Computed values

Compound; Symmetry; Case; Functional; Remark; net spin moment [μ_B/atom]
CoPd7Si2; I4/mmm; -; MS0; -; 0.27
Pd8Ni3Pt; P1; +0.8% uniaxial strain along [100]; DFT-r2SCAN; -; 0.49
Cu2GaMnSe4; Aem2; -; DFT-PBEsol; not the ground state; 0.52
Cr3Ge; Fm-3m; -0.5% biaxial strain in the (111) plane; TASK; -; 0.64